Computed values

LAK on r2SCAN geometries gives InSb (F-43m) with C on 3.12% of the Sb sites (4.5×10²⁰ cm⁻³) (periodic array of neutral dopants, at the undoped r2SCAN+rVV10 lattice, no spin-orbit coupling) (remark: not checked against measurements) a dopant scattering potential for holes (rms matrix element times cell volume, between states 0.48 Å⁻¹ apart and 0.25 eV from the band edge) of 90 eV Å³.
r2SCAN meta-GGA gives Ge-substituted GaSb (F-43m, 3.12% Ge occupancy on the Sb site, 5.5×10²⁰ cm⁻³) (regular array of uncharged dopant atoms, r2SCAN+rVV10-optimized cell of the undoped host, spin-orbit effects omitted) (remark: not checked against measurements) a dopant scattering potential for holes (rms matrix element times cell volume, between states 0.52 Å⁻¹ apart and 0.30 eV from the band edge) of 30 eV Å³.
LAK on r2SCAN geometries predicts that ZnTe (F-43m) with N on 6.25% of the Te sites (1.1×10²¹ cm⁻³) (periodic array of neutral dopants, at the undoped r2SCAN+rVV10 lattice, no spin-orbit coupling) (remark: not checked against measurements) has a dopant scattering potential for holes (rms matrix element times cell volume, between states 0.73 Å⁻¹ apart and 0.23 eV from the band edge) of 74 eV Å³.
TASK on r2SCAN geometries gives Be-substituted GaP (F-43m, 3.12% Be occupancy on the Ga site, 7.7×10²⁰ cm⁻³) (neutral dopants arranged periodically, fixed undoped r2SCAN cell, without spin-orbit interaction) (remark: not checked against measurements) a dopant scattering potential for holes (rms matrix element times cell volume, between states 0.58 Å⁻¹ apart and 0.27 eV from the band edge) of 23 eV Å³.